Calculated properties

orthorhombic Cd₄Hg₄SSeTe₆ in Pmm2, no. 25 / HSEsol (remark: doubtful: it includes the strain energy of another functional's geometry) / ΔH_mix relative to Cd₈SSeTe₆ (Pmm2) and Hg₈SSeTe₆ (Pmm2): 4.921 meV per atom